HSE06 predicts that HgK4P2 (space group R-3m) has a calculated E_g (direct) of 1.77 eV and a calculated E_g (with SOC) of 1.70 eV. r2SCAN+rVV10 predicts that RuO7N2 (space group P2_1/c) has a calculated E_g (direct) of 0.68 eV. HSE06 predicts that InMg2AgTe4 (space group I-4) has a calculated E_g (direct) of 1.90 eV. r2SCAN predicts that SnAuSrF7 (space group Pc) has a calculated E_g (direct) of 1.31 eV.